Simulation summary

orthorhombic BeSiN2 in Pna21 | DFT-PBEsol | frequency of the lowest Γ-point optical mode (negative values denote imaginary frequencies): 287.5 1/cm